{"compound": "(101)-oriented alpha-cristobalite SiO₂ with 4.9 surface NH₂ sites per nm²", "system": "band of the N-H stretch of weakly hydrogen-bonded NH2 bonded to Hf and Si (the higher in wavenumber of 2 such; one mode per cell) at the reacting site after the step N-H* + Hf(NEtMe)4 → N-Hf(NEtMe)3* + HNEtMe, lateral cell size 1.6 nm²", "method": "rev-vdW-DF2", "remark": "one of several forms of this termination; the product may have lower forms", "average bond length for the stretching mode [angstrom]": 1.030}